Calculated properties

[r2SCAN meta-GGA] Sc4PdGa3 (P4/mmm), neutral Pd-on-Sc antisite (8-fold site), 32-atom cell: N(E) within ~0.4 eV of EF = 0.561 states/eV per atom
[r²SCAN+SOC] IrIn3 (Cmcm), neutral Ir vacancy, 24-atom cell: N(E) within ~0.4 eV of EF = 0.341 states/eV per atom
[r²SCAN-L] WRh7 (Fm-3m, cubic): N(E) within ~0.4 eV of EF = 1.128 states/eV per atom
[HSE06 hybrid DFT] ordered PtS0.25Se1.5Te0.25 (Cm, monoclinic), neutral vacancy on the Pt sublattice (site 3 of 4), 24-atom supercell (remark: doubtful: a missing or small moment may come from starting with too little spin, or none): N(E) within ~0.4 eV of EF = 0.389 states/eV per atom
[r²SCAN+D3(BJ)] Hf2ZrTi3N6 (P3m1): N(E) within ~0.4 eV of EF = 0.302 states/eV per atom
[GGA-PBEsol] MnFe5GeGa (Amm2, orthorhombic): N(E) within ~0.4 eV of EF = 0.892 states/eV per atom, DOS spin polarization near EF = 0.49 %, maximum local spin moment = 2.155 Bohr magnetons, energy relative to the composition-weighted average of Mn6GeGa and Fe6GeGa in their Amm2 forms = 3.366 meV atom⁻¹
[HSE06 hybrid DFT] Mo2RhPt (P4/mmm, tetragonal), neutral vacancy on the Mo sublattice, 32-atom supercell: N(E) within ~0.4 eV of EF = 0.519 states/eV per atom
[GGA-PBEsol] Ti3AlB4 (Pmmm, orthorhombic), Cd substituting for Al, 1 out of 4: N(E) within ~0.4 eV of EF = 0.376 states/eV per atom
[DFT-LDA] TiGaAl (I41/amd, tetragonal): N(E) within ~0.4 eV of EF = 0.438 states/eV per atom, G_VRH = 84.56 GPa, aggregate Young's modulus Y (VRH) = 206.3 GPa, elastic modulus C11 = 215.4 GPa, elastic modulus C12 = 77.26 GPa, elastic modulus C13 = 73.81 GPa
[HSE06 hybrid DFT] Pd3Ga (P63/mmc, hexagonal): N(E) within ~0.4 eV of EF = 0.465 states/eV per atom, elastic modulus C11 = 203.0 GPa, elastic modulus C12 = 153.5 GPa, elastic modulus C13 = 131.6 GPa, elastic modulus C33 = 267.1 GPa, elastic modulus C44 = -15.34 GPa
[GGA-PBEsol] beta-MoGe2: N(E) within ~0.4 eV of EF = 0.255 states/eV per atom
[rSCAN] La2Pd5Pt7Sb2 (Fmm2, orthorhombic): N(E) within ~0.4 eV of EF = 0.344 states/eV per atom
[HSE06 hybrid DFT] Y4GaTeSe2 (P2/m), neutral Se-on-Ga antisite, 32-atom cell: N(E) within ~0.4 eV of EF = 0.302 states/eV per atom
[OFR2] Ni2AgIn (P-6m2), Hg substituting for Ag (site 2 of 3), 1 in 9: N(E) within ~0.4 eV of EF = 0.959 states/eV per atom
[AM05] FeRh2S4 (I41/amd): N(E) within ~0.4 eV of EF = 0.569 states/eV per atom
[r²SCAN+SOC] CaPdAl6 (P4/mmm, tetragonal), In substituting for Pd, 1 out of 4: N(E) within ~0.4 eV of EF = 0.236 states/eV per atom